Computed values

Compound & System & Theory & Remark & Energy relative to AbC AccA stacking [meV per unit cell] \\
\hline
bilayer of GaSe-type Ga2SSe (Se-Ga-Ga-S from the bottom) on HfS2 in AbC BaaB stacking & bottom-up stacking notation, uppercase anions, strained into a commensurate 1×1 cell & HSE06-D3(BJ) on r²SCAN+rVV10 geometries & not checked against measurements; sensitive to the layer spacing, which this method didn't relax & 16.97 \\